Simulation summary

B2 YAu(110) (space group Pm-3m); r2SCAN meta-GGA; work function φ 3.34 eV
CuTaS3 (space group Pnma); r2SCAN+rVV10; D_calc 5.83 g/cm3; energy relative to competing phases -47 meV atom⁻¹; cohesive energy 5.23 eV atom⁻¹
LiBeAs (space group P4/nmm); r2SCAN meta-GGA; shallow-donor binding energy in the hydrogenic effective-mass approximation 30.1 meV; a_B* of a hydrogen-like donor 15.2 Å; static permittivity ε_s in the screened Coulomb potential of a point charge 15.0
HfGa2-type TiAl2; r2SCAN meta-GGA; D_calc 3.59 g/cm3; energy relative to competing phases -20 meV atom⁻¹; cohesive energy 4.43 eV atom⁻¹; DOS at E_F 0.33 per eV per atom [measured: density = 3.512 g/cm³ (X-ray density)]
CsCaCo4P4 (space group P4/mmm); r2SCAN meta-GGA; D_calc 5.03 g/cm3; energy relative to competing phases 22 meV atom⁻¹; cohesive energy 4.21 eV atom⁻¹; DOS at E_F 0.45 per eV per atom
IrAl3(10-10) (space group P6_3/mmc); r2SCAN meta-GGA; surface energy γ 1.27 J/m2
Cd2SnSiAs4 (space group I-4), Te on As's site; a hydrogen-like model (on r2SCAN+rVV10's band mass) (remark: a hydrogen-like estimate); depth of the defect donor level from the conduction band edge (HSE06 hybrid functional) 0.00 eV; HSE06 depth of the defect's deepest level from the nearer band edge 0.00 eV
CsCd(NO2)3 (space group R3); HSE06 hybrid DFT; calculated E_g 4.21 eV